Simulation summary

ωB97M-V/SMD//B3LYP-D4 with 12 explicit outer waters gives [Zr(HPO₄)(OH)₂(H₂O)₃] (solvent: water) (pentagonal bipyramidal, singlet, ligand bound by 2 phosphoryl O, protonated at phosphoryl O; ligand, in any protonation state: phosphate) a combined IAO charge of all outer-sphere H2O molecules of 0.09 e.
ωB97M-V/SMD//B3LYP-D4 with 12 explicit outer waters gives [Ga(C₄H₄O₄)(H₂O)₅]⁺ in aqueous solution (octahedral, singlet, ligand bound by 1 carboxyl O; ligand, in any protonation state: succinate) a combined IAO charge of all outer-sphere H2O molecules of 0.34 e.
ωB97M-V/SMD//B3LYP-D4 with 12 explicit outer waters predicts that aqueous [Cu(NH3)2]⁺ (linear, singlet) has a combined IAO charge of all outer-sphere H2O molecules of 0.07 e.
ωB97M-V/SMD//B3LYP-D4 with 12 explicit outer waters predicts that [MoF₄(H₂O)₂]⁻ in aqueous solution (octahedral, quartet) has a combined IAO charge of all outer-sphere H2O molecules of -0.10 e.
ωB97M-V/SMD//B3LYP-D4 with 12 explicit outer waters gives [Al(C₂O₄)(H₂O)₄]⁺ in aqueous solution (octahedral, singlet, ligand bound by 2 carboxyl O; ligand, in any protonation state: oxalate) a combined IAO charge of all outer-sphere H2O molecules of 0.57 e.
ωB97M-V/SMD//B3LYP-D4 with 12 explicit outer waters predicts that [Cu(C₃H₃N₂)₂]⁻ in aqueous solution (linear, singlet, ligand bound by 2 ring N; ligand, in any protonation state: pyrazole) has a combined IAO charge of all outer-sphere H2O molecules of -0.34 e.
ωB97M-V/SMD//B3LYP-D4 with 12 explicit outer waters predicts that [Cd(C₆H₅O₇)(H₂O)₅]⁻ in aqueous solution (capped trigonal prismatic, singlet, ligand bound by 1 alcohol OH and 1 carboxyl O, protonated at coordinated alcohol O; ligand, in any protonation state: citrate) has a combined IAO charge of all outer-sphere H2O molecules of -0.18 e.
ωB97M-V/SMD//B3LYP-D4 with 12 explicit outer waters predicts that [NbOF₃(H₂O)₂] (solvent: water) (octahedral, singlet) has a combined IAO charge of all outer-sphere H2O molecules of 0.25 e.
ωB97M-V/SMD//B3LYP-D4 with 12 explicit outer waters predicts that [Ni(C₆H₆NO₆)(H₂O)₂]⁻ in aqueous solution (octahedral, triplet, ligand bound by 1 amine N and 3 carboxyl O; ligand, in any protonation state: nitrilotriacetate) has a combined IAO charge of all outer-sphere H2O molecules of -0.30 e.
ωB97M-V/SMD//B3LYP-D4 with 12 explicit outer waters gives the [Fe(CH₄N₂O)(H₂O)₅]³⁺ complex in water (octahedral, sextet, ligand bound by 1 carbonyl O; ligand, in any protonation state: urea) a combined IAO charge of all outer-sphere H2O molecules of 0.88 e.
ωB97M-V/SMD//B3LYP-D4 with 12 explicit outer waters gives [Cu(C₃H₃O₄)(H₂O)₄]⁺ in aqueous solution (square pyramidal, doublet, ligand bound by 1 carboxyl O, protonated at carboxyl O; ligand, in any protonation state: malonate) a combined IAO charge of all outer-sphere H2O molecules of 0.36 e.
ωB97M-V/SMD//B3LYP-D4 with 12 explicit outer waters predicts that the [Mn(NH₃)₄(H₂O)₂]²⁺ complex in water (octahedral, sextet) has a combined IAO charge of all outer-sphere H2O molecules of 0.29 e.
ωB97M-V/SMD//B3LYP-D4 with 12 explicit outer waters predicts that the [Ru(NH₃)₆]²⁺ complex in water (octahedral, singlet) has a combined IAO charge of all outer-sphere H2O molecules of 0.14 e.
ωB97M-V/SMD//B3LYP-D4 with 12 explicit outer waters predicts that [Co(C₆H₅O₇)(H₂O)₃] (solvent: water) (octahedral, singlet, ligand bound by 1 alcohol O and 2 carboxyl O, protonated at carboxyl O; ligand, in any protonation state: citrate) has a combined IAO charge of all outer-sphere H2O molecules of 0.18 e.
ωB97M-V/SMD//B3LYP-D4 with 12 explicit outer waters gives [Hf(C₂H₃O₂)(OH)₄(H₂O)]⁻ in aqueous solution (octahedral, singlet, ligand bound by 1 carboxyl O; ligand, in any protonation state: acetate) a combined IAO charge of all outer-sphere H2O molecules of -0.38 e.
ωB97M-V/SMD//B3LYP-D4 with 12 explicit outer waters predicts that the [Ru(CH₃O₃S)(H₂O)₅]²⁺ complex in water (octahedral, doublet, ligand bound by 1 sulfuryl O; ligand, in any protonation state: methanesulfonate) has a combined IAO charge of all outer-sphere H2O molecules of 0.73 e.
ωB97M-V/SMD//B3LYP-D4 with 12 explicit outer waters gives the [Ru(C₆H₅O₃)(H₂O)₄]²⁺ complex in water (octahedral, doublet, ligand bound by 1 carbonyl O and 1 phenolic O; ligand, in any protonation state: maltolate) a combined IAO charge of all outer-sphere H2O molecules of 0.55 e.
ωB97M-V/SMD//B3LYP-D4 with 12 explicit outer waters gives [TeF₂(OH)₂(H₂O)] (solvent: water) (square pyramidal, singlet) a combined IAO charge of all outer-sphere H2O molecules of 0.15 e.
ωB97M-V/SMD//B3LYP-D4 with 12 explicit outer waters predicts that aqueous [WO2Cl(OH)2(H2O)]⁻ (octahedral, singlet) has a combined IAO charge of all outer-sphere H2O molecules of -0.09 e.
ωB97M-V/SMD//B3LYP-D4 with 12 explicit outer waters gives the [Ti(C₆H₅O₂)(OH)(H₂O)₄]²⁺ complex in water (octahedral, singlet, ligand bound by 1 phenolic O, protonated at phenolic O; ligand, in any protonation state: catecholate) a combined IAO charge of all outer-sphere H2O molecules of 0.69 e.
ωB97M-V/SMD//B3LYP-D4 with 12 explicit outer waters predicts that [In(NO₃)(OH)(H₂O)₄]⁺ in aqueous solution (octahedral, singlet, ligand bound by 1 O; ligand, in any protonation state: nitrate) has a combined IAO charge of all outer-sphere H2O molecules of 0.41 e.
ωB97M-V/SMD//B3LYP-D4 with 12 explicit outer waters gives aqueous [CrCl(OH)2(H2O)3] (octahedral, quartet) a combined IAO charge of all outer-sphere H2O molecules of 0.03 e.
ωB97M-V/SMD//B3LYP-D4 with 12 explicit outer waters gives [Cu(C₄H₃O₆)(H₂O)₃]⁻ in aqueous solution (square pyramidal, doublet, ligand bound by 1 alcohol O and 1 carboxyl O, protonated at alcohol O; ligand, in any protonation state: L-tartrate) a combined IAO charge of all outer-sphere H2O molecules of -0.22 e.
ωB97M-V/SMD//B3LYP-D4 with 12 explicit outer waters gives [Zn(C₆H₄N₃)(H₂O)₅]⁺ in aqueous solution (octahedral, singlet, ligand bound by 1 ring N; ligand, in any protonation state: benzotriazole) a combined IAO charge of all outer-sphere H2O molecules of 0.27 e.